DFT results

At the mBEEF level, the (1 0 0) monoclinic Pd8AuZn2 surface in No. 12 (13.1 Å slab) shows a work function φ of 4.7 eV.
According to AM05, the (11-20) hexagonal LaInAl surface in No. 187 (4.8 Å slab) has a work function φ of 3.4 eV.
According to optB86b-vdW, the (0 0 1) tetragonal Ba2AgO4 surface in No. 139 (12.9 Å slab) has a work function φ of 3.7 eV.
At the DFT-HSE06 level, the (0 1 0) orthorhombic Pd4Au3 surface in No. 71 (5.9 Å slab) shows a work function φ of 5.2 eV.
According to DFT-PBEsol, the (1 0 0) tetragonal BaMgCuAs2 surface in No. 119 (4.2 Å slab) has a work function φ of 4.0 eV.
At the LDA+SOC level, the (010) surface of Fe3Si4 in C2/m (3.6 Å film) shows a work function φ of 4.9 eV.
At the DFT-r2SCAN level, the (0 0 1) monoclinic Ti3V2N4 surface in No. 12 (6.2 Å slab) shows a work function φ of 3.8 eV.
According to DFT-PBEsol, a (100)-oriented film of Ta2WMn (thickness ≈ 9 Å, indexed as {110} in the underlying cubic cell) has a work function φ of 4.7 eV.
At the DFT (LDA) level, a (110)-oriented film of MgZrZn2 (thickness ≈ 12 Å, Ag substituted for the outermost Mg) shows a work function φ of 4.0 eV.
At the DFT-HSE06 level, the (1 1 0) tetragonal Y2ZrSb3 surface in No. 139 (12.0 Å slab) shows a work function φ of 3.7 eV.
At the DFT-r2SCAN level, the (1 0 0) tetragonal Sc2Zn2Sn surface in No. 127 (13.6 Å slab) shows a work function φ of 3.5 eV.
According to HSE03, the (10-10) trigonal Fe7Co2 surface in No. 164 (6.9 Å slab) has a work function φ of 4.2 eV.
At the vdW-DF3-opt1 level, the (11-20) surface of MgScCu2Ga2 in P-3m1 (4.2 Å film) shows a work function φ of 4.4 eV.
At the DFT (LDA) level, the (1 0 1) tetragonal Nb2Co surface in No. 140 (9.6 Å slab) shows a work function φ of 4.3 eV.
According to vdW-DF-cx, the (1 1 0) tetragonal Zr3ZnIn2 surface in No. 123 (8.7 Å slab) has a work function φ of 4.0 eV.
At the DFT-r2SCAN level, the (11-20) surface of NiAl5 in P-3m1 (5.6 Å film) (remark: doubtful) shows a work function φ of 4.2 eV.
According to DFT-PBEsol, the (1 0 0) marcasite-type NiAs2 surface (4.7 Å slab) has a work function φ of 4.8 eV.
At the DFT-HSE06 level, the (1 1 0) cubic InNiBi surface in No. 216 (11.2 Å slab) shows a work function φ of 4.3 eV.
According to DFT-HSE06, the (1 1 0) tetragonal Ca4Mg surface in No. 114 (19.9 Å slab) has a work function φ of 2.7 eV.
At the DFT-HSE06 level, the (1 1 0) cubic MgTaRuIr surface in No. 216 (15.4 Å slab) shows a work function φ of 4.3 eV.
According to DFT-HSE06, the (1 0 0) tetragonal SrMg2PtIn surface in No. 107 (8.7 Å slab) has a work function φ of 3.3 eV.
According to DFT (LDA), a (10-10)-oriented film of Cu5Al (~8 Å thick ({11-20} of the parent hexagonal lattice)) has a work function φ of 4.9 eV.
At the DFT-r2SCAN level, the (0 1 0) orthorhombic HfTiSi surface in No. 62 (5.5 Å slab) shows a work function φ of 3.5 eV.
According to DFT-r2SCAN, the (11-20) hexagonal Ti4InC2P surface in No. 187 (6.2 Å slab) has a work function φ of 3.7 eV.